RuCu2Al4 intermetallic (space group Cmmm, orthorhombic) / DFT-r2SCAN / elastic Debye temperature 534.9 K
SnPb5S5Te (space group P3m1, trigonal), -1% biaxial strain in the (0001) plane / rev-vdW-DF2 / volume 27.8 Å³/atom
SrGeH6 (space group R-3m, rhombohedral) / DFT-HSE06 / elastic constant C33 140.3 GPa / elastic constant C44 13.51 GPa / Poisson's ratio (Hill average) 0.257 / longitudinal speed of sound in a polycrystal 4.608 km/s / transverse speed of sound in a polycrystal 2.636 km/s / elastic Debye temperature 400.1 K
erbium monophosphide (ErP) (space group P6_3/mmc, hexagonal) / DFT-r2SCAN / density of states within about 0.2 eV of the Fermi level 2.393 states/eV per atom / mean Fermi velocity 0.295 10⁵ m/s / spin polarisation near the Fermi level -96.66 % / largest spin moment on one atom 2.924 μB [observed: ErP (rock salt): ordered moment 5.7 μB (for Er)]
Mg3HfTi2Pd6 intermetallic (space group Cmmm, orthorhombic) / MS-PBEl / density of states within about 0.4 eV of the Fermi level 0.707 states/eV per atom
GeC2N2Se2 (space group P-1, triclinic) / r²SCAN+rVV10 / hole mass (harmonic mean over directions) 0.748 m_e
gadolinium rhodium phosphide (GdRhP) (space group I4_1md, tetragonal) / DFT-r2SCAN / volume 18.8 Å³/atom
cesium gallium selenide (CsGaSe2) (space group Immm, orthorhombic), at 8 GPa / DFT-PBEsol / median energy of the optical transitions 5.486 eV